Calculated properties

r2SCAN run on MnCoZn₂ (space group No. 139) finished: ωp = 4.10 eV, r.m.s. Fermi speed = 5.05 ×10⁵ m/s, figure of merit ρ0λ = 15.5 ×10⁻¹⁶ Ω m², minimum plasma frequency = 1.50 eV, maximum plasma energy ħω_p = 4.90 eV, resistivity–mean free path product along the best axis = 11.0 ×10⁻¹⁶ Ω m²
r2SCAN run on ZnPtTeO₆ (space group No. 163) finished: pressure derivative of the band gap = 35.0 meV/GPa, theoretical change in band gap per unit volumetric strain = -4.84 eV, theoretical volume deformation potential of the minimum direct band gap = -1.68 eV, bulk modulus of elasticity = 138 GPa
r2SCAN run on barite-type barium tetrafluoroberyllate finished: Be quadrupolar coupling constant CQ (absolute value) = 0.161 MHz, Be NQR frequency ν_NQR (highest line) = 0.083 MHz
r2SCAN+rVV10 run on Y₆SnAs₂Te₃ (space group No. 12) finished: tellurium 5p density of states at the Fermi energy per eV per tellurium atom = 0.078
r2SCAN+U run on BaMnMo2O8 (space group R-3) finished: Pugh's ratio B/G = 2.04, longitudinal wave velocity = 4.08 km s⁻¹, vt = 2.22 km s⁻¹, average speed of sound = 2.48 km s⁻¹, Debye temperature (ΘD) = 301 K, amorphous limit of the lattice thermal conductivity = 0.79 W/m-K
r2SCAN run on CaY₃Se₄ (space group No. 65) finished: elastic stiffness constant C11 = 127 GPa, elastic stiffness constant C12 = 21.5 GPa, elastic stiffness constant C13 = 77.4 GPa, elastic stiffness constant C22 = 186 GPa, elastic stiffness constant C23 = 20.4 GPa, elastic stiffness constant C33 = 128 GPa
r2SCAN run on Sc₄Ga₃Sn (space group No. 44) finished: Sn 5s PDOS per atom integrated over occupied states = 1.3, mean energy of the filled tin 5s states measured from the Fermi level = -7.90 eV, Sn 5p PDOS per atom integrated over occupied states = 3.1, mean energy of the filled tin 5p states measured from the Fermi level = -2.73 eV
r2SCAN+rVV10 run on TlScP₂S₆ (space group No. 43) finished: Tl 6s PDOS per atom integrated over occupied states = 2.0, occupied Tl 6s band centre relative to the VBM = -3.47 eV, Tl 6p PDOS per atom integrated over occupied states = 0.9, Sc 3d PDOS per atom integrated over occupied states = 1.6, P 3p PDOS per atom integrated over occupied states = 2.9, S 3p PDOS per atom integrated over occupied states = 4.5
r2SCAN+U run on Mn2ScO6 (space group P-31m) finished: logarithmic derivative of the magnetic moment with respect to volume = 0.77, bulk modulus of elasticity = 180 GPa
r2SCAN + SOC run on CaSb₂Te₄ (space group No. 166) finished: spin-orbit-induced spin splitting in the valence band = 0.00 meV, valence-band spin-splitting coefficient α = 0.00 eV Å, conduction band spin-splitting energy = 0.00 meV, linear spin-splitting coefficient of the conduction band = 0.00 eV Å
r2SCAN run on TiRhCuGa (space group No. 216) finished: distance between the nearest rhodium and gallium atoms = 2.62 angstrom, distance between the nearest titanium and copper atoms = 2.62 angstrom, distance between the nearest titanium and rhodium atoms = 2.62 angstrom
r2SCAN run on Sr5YZn6 (space group Cmmm) finished: interband ε2 at 3 eV = 5.3, interband ε2 at 5 eV = 4.4
r2SCAN run on Co₂N (dicobalt nitride) (space group No. 162) finished: ωp = 1.91 eV, r.m.s. Fermi speed = 1.19 ×10⁵ m/s, figure of merit ρ0λ = 18.0 ×10⁻¹⁶ Ω m², minimum plasma frequency = 1.89 eV, maximum plasma energy ħω_p = 1.92 eV, resistivity–mean free path product along the best axis = 16.4 ×10⁻¹⁶ Ω m²
r2SCAN+U run on Cs₂KPuBr₆ (space group No. 225) finished: energy above the hull (EAH) = 24 meV/atom, density = 4.02 g/cm³
r2SCAN run on Tl₃(HSeO₄)(SeO₄) (space group No. 8) finished: Tl 6s PDOS per atom integrated over occupied states = 1.9, occupied Tl 6s band centre relative to the VBM = -2.23 eV, Tl 6p PDOS per atom integrated over occupied states = 0.5, occupied Tl 6p band centre relative to the VBM = -3.07 eV, H 1s PDOS per atom integrated over occupied states = 0.4, occupied H 1s band centre relative to the VBM = -7.40 eV
HSE06 run on Cs2CoF6 (space group Fm-3m) finished: theoretical direct band gap = 3.87 eV